Simulation summary

Crystal & Symmetry & System & Method & Remark & Result \\
\hline
Ba2VN3 & Cmcm & neutral V vacancy, 36-atom cell & hybrid DFT (HSE06) & doubtful & computed widest gap near the Fermi level 0.441 eV \\
hexagonal InGaO$_{3}$ & P6$_{3}$/mmc, #194 & rhenium dopant on a gallium site, doped with 12.5% rhenium & hybrid DFT (HSE06) & doubtful & net spin moment of the cell 4 μB; largest spin moment on one atom 3.314 μB \\